At the SevenNet-0 (machine-learned potential) level, MnFe3Ni12 in P4/mmm, No. 123 shows a lowest zone-center optical phonon frequency (negative if imaginary) of 66.86 cm^-1.